First-principles data

When AlPt3 (Fm-3m) is calculated with r²SCAN, the volume is 15.1 Å³/atom.